Computed values

[r²SCAN] ordered Ba0.75Ca0.25F2 (I4/mmm, No. 139), neutral Ca-on-Ba antisite defect (CaBa) (site 1 of 2), supercell size: 24 atoms, reference: pure elements: defect formation energy = 0.33 eV
[r2SCAN+D3(BJ)] Ga2In4Te3Se3 (Cm, No. 8), isolated sheet, thickness of 2 layers (remark: doubtful): ionization potential = 5.21 eV
[HSE] Ni6PdFe3(100) slab (P21/m, No. 11), slab thickness = 12.6 Å: work function = 4.20 eV
[r²SCAN] ST12 germanium, Te on a lattice site (TeGe) (site 2 of 2), dopant: Te, 4.17%: lattice constant a = 6.033 Å, lattice constant c = 7.147 Å, mean distance from the doped site to its 4 nearest neighbours = 2.882 Å, change in volume per atom = 3.481 %
[rigid-ion Morse (force field)] Mg4SrO5 (C2/m, No. 12): volume = 11.3 Å³ per atom
[r²SCAN] Cu2Ag7 (P-3m1, No. 164): lattice constant a = 2.861 Å, lattice constant c = 20.42 Å
[r²SCAN] In4AuBa2Ge3 (P-4m2, No. 115): density of states within about 0.4 eV of the Fermi level = 0.361 states/eV per atom
[HSE] Sc4Rh2CuZn (R-3m), neutral Zn vacancy, 32-atom cell, from the pure elements (remark: doubtful: it includes the strain energy of another functional's geometry): defect formation energy = 0.88 eV
[r²SCAN] ZrHf3N4O2 (Amm2, No. 38) (remark: doubtful): hole mass (harmonic mean over directions) = 0.567 m_e
[GGA-PBEsol] RhIr2La4 (C2/m, No. 12): density of states within about 0.2 eV of the Fermi level = 0.594 states/eV per atom, shear modulus (Hill average) = 20.43 GPa, Young's modulus (Hill average) = 55.44 GPa, Poisson's ratio (Hill average) = 0.356, longitudinal speed of sound in a polycrystal = 3.189 km/s, transverse speed of sound in a polycrystal = 1.506 km/s
[GGA-PBEsol] NbWGe2Si2 (C2/m), (100) surface, 8.1 Å film: surface energy = 1.93 J/m²
[HSE] AuBa2(100) slab (I4/mcm, No. 140), slab thickness = 15.7 Å: work function = 2.28 eV